First-principles data

hexagonal Ru (P6₃/mmc, #194), (101̄0) biaxial tension, equal in-plane strains, zero out-of-plane normal stress / r2SCAN (remark: past the first instability in r2SCAN) / out-of-plane strain at 15% biaxial strain -9.6 % / out-of-plane strain at 16% biaxial strain -10.9 %
amorphous In-Ga-Zn oxide (In:Ga:Zn = 3:1:1), In atom (bonded to 6 O; 3.64 Å from the defect) at an O vacancy holding one H (charge +1; as H on metal; the missing O was bonded to 3 In and 1 Ga; nearest metals Ga at 1.7 Å, In at 2.3 Å, In at 2.6 Å, In at 2.7 Å and In at 3.3 Å) / LAK on r2SCAN geometries (remark: such values missed their lab check, which had only other elements; a learned potential made the glass) / C_Q(¹¹⁵In) -178 MHz
gas-phase dissociation GaMe2(OSiH3) → GaMe(OSiH3) + CH3 / ωB97M-V//ωB97X-D3(BJ) (remark: not checked against measurements) / BDE at 0 K 3.19 eV
oxygen vacancy near the Si₄O₅N₂/Si(001) interface, 2.7 Å from interface 2 in a-Si₄O₅N₂, coordinated by 2 Si / r2SCAN (remark: one site in one model; a lower state of another sort isn't counted; the same calculation in HSE06 missed its lab check) / U_eff (q = +1) -0.05 eV
rhombohedral YOF, N atom occupying a F lattice site / G0W0 from r2SCAN + r2SCAN relaxation energies (remark: an unsure finite-size correction; the carriers may be the host's own; a charge may not be stable; the host's gap may be too narrow; not converged with the cell's size; not checked against measurements) / (4+/3+) thermodynamic transition level above the valence band edge 1.26 eV
Co at the coincidence interface of Cu(111) with Ti(0001), most stable site, one solute atom per 0.66 nm², matched at 4:3 surface cells, rotated by 30°, Ti strained by -0.6% and -0.6% / r2SCAN (remark: an idealized interface, with no sites tried inside the Ti) / d_min(Co-Cu) at the Co solute 2.42 Å / d_min(Co-Ti) at the Co solute 2.62 Å / on-site moment of the Co solute by Hirshfeld population analysis 1.60 Bohr magnetons / cobalt solute atomic volume from Voronoi analysis 12.1 Å³
H_i in low-density a-InGaZnO₄ (ρ = 5.53 g/cm³), site-averaged, O coordinated to 3 In / r2SCAN (remark: a learned potential made the glass; not checked against measurements) / ΔE vs the average O site for the +1 charge state -0.32 eV
gaseous carbonyl fluoride (COF2), C atom (bonded to O and 2 F), isolated gas-phase molecule / PBEsol ΔSCF on r2SCAN+rVV10 geometries / C 1s CEBE (vs. vacuum, calibrated to one measured line) 299.25 eV / shift in C 1s core ionisation energy relative to carbon attached to 4 H in CH₄ gas 8.41 eV
monoclinic WO₃ (P2₁/c, #14), Sb atom occupying a W lattice site / HSE06 (remark: this charge state isn't settled) / d_NN(Sb–O) at q = +3 1.86 Å / magnitude of the Sb displacement from its lattice site for defect charge +3 0.52 Å / d_NN(Sb–O) at q = -1 1.90 Å / magnitude of the Sb displacement from its lattice site for defect charge -1 0.10 Å / d_NN(Sb–O) at q = -2 1.89 Å / magnitude of the Sb displacement from its lattice site for defect charge -2 0.12 Å
amorphous silicon oxyfluoride (SiOF) whose F atomic fraction is 7% (represented by Si₃₆F₈O₆₈), reaction Si-O + HCl → Si-Cl + H-O of one molecule with one Si-O bond, at one 1.59 Å bond picked as typical, with the attacked Si bonded to 1 F and 3 O, and the leaving O to 2 Si at an angle of 153° to the bond / PBE0-D3(BJ) on r2SCAN+rVV10 geometries (remark: the glass is a bond-switching model) / calculated gamma-point energy gap of the simulation cell before exposure to the molecule 8.41 eV / calculated E_g (supercell, Γ, pre-reaction complex) 7.79 eV
gas-phase dissociative ionization e⁻ + SbH2(OiPr) → SbH2⁺ + OiPr + 2 e⁻ / ωB97M-V//ωB97X-D3(BJ) (remark: not checked against measurements) / thermodynamic energy threshold E_thr at 0 K 11.35 eV
Mo on Ru's site in amorphous Ru50Zr50, mean over sites / RPBE on r2SCAN geometries (remark: the same calculation in r2SCAN missed its lab check; a learned potential made the glass; some hops differ from the host atom's; sites were chosen for an easy hop of the host's atom) / difference in vacancy-mediated diffusion activation energy from Ru self-diffusion, taken as barrier difference less vacancy binding energy 0.25 eV
hydroxylated (101) surface of α-cristobalite SiO₂, 4.9 OH nm⁻², all single silanols, reaction O-Hf(NEtMe)3* + HCOOH → O-Hf(NEtMe)2(O2CH)* + HNEtMe (co-reactant's ligand exchange; following O-H* + Hf(NEtMe)4 → O-Hf(NEtMe)3* + HNEtMe; the grafted Hf is bonded to one O and one OH of the surface), 1.63 nm² slab cell / transition-state theory on ωB97M-V//r2SCAN+rVV10 (remark: r2SCAN+rVV10 missed its lab check on barriers; a higher saddle may lie on the way; a lower path may exist; the saddle may be that of another motion) / base-10 logarithm of the per-site rate (s⁻¹, per free site) of barrier crossing from the gas at 1 Torr and 100 °C 2.0 / base-10 logarithm of the per-site rate (s⁻¹, per free site) of barrier crossing from the gas at 1 Torr and 200 °C 1.7 / base-10 logarithm of the per-site rate (s⁻¹, per free site) of barrier crossing from the gas at 1 Torr and 300 °C 1.5 / base-10 logarithm of the per-site rate (s⁻¹, per free site) of barrier crossing from the gas at 1 Torr and 400 °C 1.3 / log10 of the rate constant in s⁻¹ from the adsorbed state at 100 °C 5.0 / log10 of the rate constant in s⁻¹ from the adsorbed state at 200 °C 6.5
water attack on SiF₃-H with Si–H bond rupture in aqueous media, microsolvated by 3 additional waters, in pure water, associative channel, not the lowest located / DLPNO-CCSD(T)/CBS//B3LYP-D4 plus ωB97M-V/SMD solvation (remark: this method missed its lab check; rough, as a constrained structure stands in for a saddle) / ΔG‡ at 25 °C (maximum rise in G from the reactants or any prior minimum) 78.4 kJ mol⁻¹
glassy SiO_x at x = 1.75 (Si₄₀O₇₀ structural model), reaction Si-O + HF → Si-F + H-O of one molecule with one Si-O bond, TS for attack on Si with 4 O ligands, at one bond of length 1.63 Å selected for a low transition state, leaving O attached to 2 Si at 119° relative to the bond / r2SCAN+rVV10 (remark: the glass is a bond-switching model; the attacked bond doesn't fully break) / QTAIM charge of the attacked Si center 3.26 e / AIM charge on the departing oxygen atom -1.57 e / AIM charge on the fluorine atom from the reactant molecule -0.80 e / Bader charge q(H) of the transferred atom 0.70 e
Co(CH2CHCH)(CO)3 adsorbed on Co/Si-terminated CoSi(100) / rev-vdW-DF2 / length of the longest C-C bond within the adsorbed species 1.48 Å / length of the longest C-O bond within the adsorbed species 1.21 Å
MgO (Fm-3m), Sb on Mg's site, charge +1, no free-carrier scattering, 1e20 defects/cm³ / r2SCAN + T-matrix and Boltzmann transport (remark: this method missed its lab check on dopants that give free carriers; the defect's scattering is probably a little low) / κ_L (300 K, defect IFC perturbation only) 41.2 W m-1 K-1
amorphous Ga2O3, 15 O atoms (those within 4 Å of the defect) at an O vacancy holding one H (charge -1; as H on metal; the missing O was bonded to 3 Ga; nearest metals Ga at 1.7 Å, Ga at 1.9 Å, Ga at 2.3 Å, Ga at 3.4 Å and Ga at 3.6 Å) / r2SCAN (remark: not checked against measurements; a learned potential made the glass; metals trap two of the electrons, and in HSE06 such forms are almost never as stable as charge +1; without the cell's charged background, about 0.2 eV higher per unit of positive charge) / mean initial-state O 1s core-level shift (CLS) in binding energy vs. the same atoms without the defect -0.12 eV
CH₃CH₂CH₃ on Hf/N-terminated HfN(100) / optB88-vdW//rev-vdW-DF2 (remark: the same calculation in rev-vdW-DF2 missed its lab check on binding energies; the program warned about an electronic state) / harmonic Gibbs free energy of adsorption at 10 Pa and 200 °C 0.64 eV / harmonic Gibbs free energy of adsorption at 10 Pa and 300 °C 0.86 eV / harmonic Gibbs free energy of adsorption at 10 Pa and 400 °C 1.08 eV
OSG network (SiCOH) of composition Si₂₂C₂₂O₃₃H₆₆ with as many CH3 groups as silicon atoms, one CH4 molecule, at one supercell's bottleneck, with a closest H–H contact of 2.06 Å and its centre 1.88 Å from the nearest atom of the empty host / r2SCAN on r2SCAN+rVV10 geometries (remark: not checked against measurements; the glass is a bond-switching model; what the saddle joins is unconfirmed; the top is approximate, as no saddle converged) / percolation barrier for permeation through the glass, measured from the free gas 0.52 eV / diffusion barrier (highest point on the lowest-barrier path through the glass, relative to the lowest-energy site) 0.56 eV
anatase (TiO₂), Sr atom occupying a Ti lattice site / DD-RSH-CAM / d_NN(Sr–O) at q = 0 2.23 Å / magnitude of the Sr displacement from its lattice site for defect charge 0 0.50 Å / d_NN(Sr–O) at q = -2 2.23 Å / magnitude of the Sr displacement from its lattice site for defect charge -2 0.00 Å
gaseous Si(NMe2), name: (dimethylamido)silicon / binary-encounter-Bethe (BEB) theory on Hartree-Fock orbitals with an ωB97M-V threshold (remark: not checked against measurements) / total electron ionization (EI) cross-section maximum 11.6 Å² / electron energy at the peak of the ionisation cross section 65 eV
gas-phase dissociative electron attachment e⁻ + InMe(CF3) → In(CF3) + CH3⁻ / PBE0-D3(BJ)//ωB97X-D3(BJ) (remark: not checked against measurements) / thermodynamic energy threshold E_thr at 0 K 1.06 eV
4H-SiC, F atom occupying a C lattice site, 4H polytype, charge +3, on the C site with 4 Si at 1.88 to 1.90 Å, atom: F with 4 Si at 1.88 to 2.33 Å, part of the defect / r2SCAN ΔSCF (remark: such values missed their lab check, which had only other elements) / F 1s core-level shift with respect to F_C in the +1 charge state 0.82 eV / initial-state term of ΔE_B(F 1s) (reference: F on the C site, defect charge +1) 1.31 eV / F 1s XPS shift due to final-state effects (referenced to fluorine substituting for carbon in the +1 charge state) -0.49 eV